{"compound": "interstitial O near the interface of amorphous HfO2 on amorphous InGaZnO4", "system": "3.8 Å into the amorphous HfO2 from interface 1, bonded to 3 Hf at charge +2, bonded to 1 Ga + 2 Hf + 1 In at charge -2", "method": "TASK", "remark": "one site in one model; the defect moves or rebonds away from this site; the same calculation in HSE06 missed its lab check", "effective correlation energy U (negative for negative-U behavior), charge state 0 [eV]": 2.10}
{"compound": "N vacancy near the interface of SiO2 on the polar faces of Al0.25Ga0.75N", "system": "3.9 Å into the Al0.25Ga0.75N from interface 1, the metal face, (0001), of Al0.25Ga0.75N against SiO2, at a site bonded to 2 Al + 2 Ga", "method": "HISS", "remark": "one site in one model; includes a wider rearrangement of the stack; the same calculation in HSE06 missed its lab check", "effective correlation energy U (negative for negative-U behavior), charge state +1 [eV]": 2.81, "effective correlation energy U (negative for negative-U behavior), charge state 0 [eV]": 0.05}
{"compound": "near-interfacial O vacancy in the Al2O3/In0.5Ga0.5As(001) heterostructure (As-terminated substrate)", "system": "3.6 Å into the amorphous Al2O3 from interface 2, the lower As-terminated (001) face of In0.5Ga0.5As against Al2O3, at a site bonded to 3 Al", "method": "HISS", "remark": "one site in one model; includes a wider rearrangement of the stack; not converged with the cell's size; a lower structure may be missing; the same calculation in HSE06 missed its lab check", "effective correlation energy U (negative for negative-U behavior), charge state +1 [eV]": -1.58}
{"compound": "a Si vacancy near the interface of nitrided SiO2 on the polar faces of 4H-SiC", "system": "3.8 Å into the 4H-SiC from interface 2, the C face, (000-1), of 4H-SiC against nitrided SiO2, at a site bonded to 4 C", "method": "TASK", "remark": "one site in one model; the same calculation in HSE06 missed its lab check", "effective correlation energy U (negative for negative-U behavior), charge state -2 [eV]": 0.46, "effective correlation energy U (negative for negative-U behavior), charge state -3 [eV]": 0.61}
{"compound": "As vacancy near the Al2O3/GaAs(001) interface with As termination", "system": "6.5 Å into the GaAs from interface 1, the upper As-terminated (001) face of GaAs against Al2O3, at a site bonded to 4 Ga", "method": "TASK", "remark": "one site in one model; the same calculation in HSE06 missed its lab check", "effective correlation energy U (negative for negative-U behavior), charge state +2 [eV]": -0.47, "effective correlation energy U (negative for negative-U behavior), charge state +1 [eV]": 1.30}
{"compound": "interstitial molecular O2 in low-density amorphous InGaZnO4 (ρ = 4.75 g/cm³)", "system": "adjacent to a void, where the 0 charge state is a spin-triplet O2 molecule with one O coordinated to Zn at 2.42 Å and the other to no cation", "method": "r²SCAN", "remark": "a learned potential made the glass; not checked against measurements, and a related check on crystals missed; one site in one model; in a larger cell the conduction band may take its electrons", "effective electron–electron correlation energy U [eV]": 0.00}
{"compound": "an O vacancy near the interface of monoclinic ZrO2(001) on amorphous SiO2", "system": "0.6 Å into the amorphous SiO2 from interface 2, at a site bonded to 1 Si + 1 Zr", "method": "r²SCAN", "remark": "one site in one model; the same calculation in HSE06 missed its lab check", "effective correlation energy U (negative for negative-U behavior), charge state 0 [eV]": 1.60}
{"compound": "an O vacancy near the interface of HfSiO4 on Si(001)", "system": "2.7 Å into the amorphous HfSiO4 from interface 1, the upper (001) face of Si against HfSiO4, at a site bonded to 2 Hf + 1 Si", "method": "HSE", "remark": "one site in one model; includes a wider rearrangement of the stack; not converged with the cell's size; a lower structure may be missing; this method missed its lab check", "effective correlation energy U (negative for negative-U behavior), charge state +1 [eV]": -0.73}
{"compound": "interstitial-type H defect near the boundary of non-crystalline La2O3 on non-crystalline SiO2", "system": "charge-dependent bonding (+1: 1 La + 1 O, -1: 3 La), 4.0 Å within a-La2O3 from interface 1", "method": "r²SCAN", "remark": "one site in one model; includes a wider rearrangement of the stack; the H stays a proton, with its electrons on the stack's own atoms; a charge may be bound only by the small cell; the same calculation in HSE06 missed its lab check", "effective correlation energy U (negative for negative-U behavior), charge state 0 [eV]": -1.52}
{"compound": "a Ge vacancy near the interface of SiO2 on Si0.5Ge0.5(001) strained to Si", "system": "4.9 Å into the Si0.5Ge0.5 from interface 1, at a site bonded to 2 Ge + 2 Si", "method": "TASK", "remark": "one site in one model; the same calculation in HSE06 missed its lab check", "effective correlation energy U (negative for negative-U behavior), charge state 0 [eV]": 0.54}
{"compound": "Co on Si's site near the interface of pseudomorphic Si0.75Ge0.25 on Si(001)", "system": "2.1 Å into the Si0.75Ge0.25 from interface 1, at a site bonded to 4 Si", "method": "HISS", "remark": "one site in one model", "effective correlation energy U (negative for negative-U behavior), charge state -1 [eV]": 0.38}
{"compound": "near-interface Ga_Si in an a-SiO2/a-InGaZnO4 stack", "system": "within a-SiO2, 5.7 Å beyond interface 1, first shell of 4 O", "method": "TASK", "remark": "one site in one model; involves a charge at which the stack's own anions bond to each other; the same calculation in HSE06 missed its lab check", "effective correlation energy U (negative for negative-U behavior), charge state 0 [eV]": 1.12}
{"compound": "near-interface V_Ga for SiO2 on polar-face GaN", "system": "interface 2: N-polar GaN(000-1) against SiO2, site 3.9 Å into GaN with 4 N neighbours", "method": "r²SCAN", "remark": "one site in one model; the same calculation in HSE06 missed its lab check", "effective correlation energy U (negative for negative-U behavior), charge state -1 [eV]": 0.41}
{"compound": "P on Si's site near the interface of SiO2 on Si0.75Ge0.25(001) strained to Si", "system": "1.1 Å into the amorphous SiO2 from interface 1, at a site bonded to 4 O", "method": "r²SCAN", "remark": "one site in one model; the same calculation in HSE06 missed its lab check", "effective correlation energy U (negative for negative-U behavior), charge state 0 [eV]": -1.45}
{"compound": "Si on Hf's site near the interface of amorphous HfO2 on amorphous In3GaZn2O8", "system": "0.2 Å into the amorphous In3GaZn2O8 from interface 1, at a site bonded to 6 O", "method": "HISS", "remark": "one site in one model; includes a wider rearrangement of the stack; involves a charge at which the stack's own anions bond to each other; not converged with the cell's size; the same calculation in HSE06 missed its lab check", "effective correlation energy U (negative for negative-U behavior), charge state +1 [eV]": -1.03}
{"compound": "H_i near the o-Hf0.5Zr0.5O2(100)/a-SiO2 interface", "system": "6.4 Å deep in the amorphous SiO2 measured from interface #1, number of bonds: 1 to O for charge +1 e, 1 to Si for charge -1 e", "method": "TASK", "remark": "one site in one model; the H stays a proton, with its electrons on the stack's own atoms; its depth differs with its charge; the same calculation in HSE06 missed its lab check", "effective correlation energy U (negative for negative-U behavior), charge state 0 [eV]": -0.45}
{"compound": "silicon interstitial close to the SiO2/Si3N4 interface", "system": "d = 2.4 Å from interface 1 (a-Si3N4 side), N_2O_1Si_1 neighbour shell at q = +2, N_2Si_1 at q = -2", "method": "HSE", "remark": "one site in one model; includes a wider rearrangement of the stack; the defect moves or rebonds away from this site; this method missed its lab check", "effective correlation energy U (negative for negative-U behavior), charge state +1 [eV]": 0.70}
{"compound": "In-for-As substitution near the interface of HfO2 with In-terminated InAs(001)", "system": "5.0 Å into the InAs from interface 2, the lower cation-terminated (001) face of InAs against HfO2, at a site bonded to 4 In", "method": "r²SCAN", "remark": "one site in one model; includes a wider rearrangement of the stack; the same calculation in HSE06 missed its lab check", "effective correlation energy U (negative for negative-U behavior), charge state +2 [eV]": 0.21}
{"compound": "interstitial O near the interface of amorphous Al2O3 on amorphous In3GaZn2O8", "system": "3.6 Å into the amorphous Al2O3 from interface 1, bonded to 1 Al + 1 In + 1 O at charge +1, bonded to 3 Al at charge -2", "method": "HISS", "remark": "one site in one model; not converged with the cell's size; the same calculation in HSE06 missed its lab check", "effective correlation energy U (negative for negative-U behavior), charge state -1 [eV]": -0.20}
{"compound": "hydrogen interstitial (H_i) in the vicinity of the monolayer WS2/a-HfO2 interface", "system": "6.0 Å deep in the amorphous HfO2 measured from interface #1, number of bonds: 1 to O for charge +1 e, 2 to Hf for charge -1 e", "method": "TASK", "remark": "one site in one model; not converged with the cell's size; its depth differs with its charge; the same calculation in HSE06 missed its lab check", "effective correlation energy U (negative for negative-U behavior), charge state 0 [eV]": -3.99}
{"compound": "O interstitial in 4:2:3 (In:Ga:Zn) amorphous In-Ga-Zn oxide", "system": "at a site where it rests at charge 0 as a peroxide ion, with O bonded to In at 2.14 Å, In at 2.25 Å, In at 2.34 Å, and O bonded to In at 2.15 Å", "method": "DD-PBE0", "remark": "a learned potential made the glass; not checked against measurements, and a related check on crystals missed; a single hole may be bound too weakly; one site in one model; includes a lasting rearrangement of the glass", "effective electron–electron correlation energy U [eV]": -0.79}
{"compound": "a Ga vacancy near the interface of pseudomorphic Al0.5Ga0.5N on GaN(0001)", "system": "6.0 Å into the Al0.5Ga0.5N from interface 2, the N face, (000-1), of GaN against Al0.5Ga0.5N, at a site bonded to 4 N", "method": "TASK", "remark": "one site in one model; the defect moves or rebonds away from this site; not converged with the cell's size; the same calculation in HSE06 missed its lab check", "effective correlation energy U (negative for negative-U behavior), charge state +3 [eV]": 0.98}
{"compound": "gallium on the arsenic site near the HfO2/GaAs(110) interface", "system": "depth 3.1 Å into GaAs from interface 1 (top GaAs(110)/HfO2 interface), bonded to 4 Ga", "method": "HISS", "remark": "one site in one model; the same calculation in HSE06 missed its lab check", "effective correlation energy U (negative for negative-U behavior), charge state 0 [eV]": 0.80, "effective correlation energy U (negative for negative-U behavior), charge state -1 [eV]": -0.29}
{"compound": "Al on Ga's site near the interface of amorphous Al2O3 on amorphous InGaZnO4", "system": "2.2 Å into the amorphous InGaZnO4 from interface 1, at a site bonded to 5 O", "method": "TASK", "remark": "one site in one model; includes a wider rearrangement of the stack; involves a charge at which the stack's own anions bond to each other; the same calculation in HSE06 missed its lab check", "effective correlation energy U (negative for negative-U behavior), charge state +1 [eV]": -1.31}
{"compound": "an O vacancy near the interface of amorphous SiO2 on β-Ga2O3(-201)", "system": "4.2 Å into the amorphous SiO2 from interface 2, at a site bonded to 2 Si", "method": "r²SCAN", "remark": "one site in one model; the same calculation in HSE06 missed its lab check", "effective correlation energy U (negative for negative-U behavior), charge state +1 [eV]": 0.37}
{"compound": "Ga vacancy near the pseudomorphic Al0.25Ga0.75N/GaN(0001) interface", "system": "1.0 Å deep in Al0.25Ga0.75N, from interface 2 (N-polar (000-1) GaN against Al0.25Ga0.75N), 4-fold N coordinated", "method": "HISS", "remark": "one site in one model; the defect moves or rebonds away from this site; not converged with the cell's size; a broken-symmetry spin state; the same calculation in HSE06 missed its lab check", "effective correlation energy U (negative for negative-U behavior), charge state +2 [eV]": -1.03}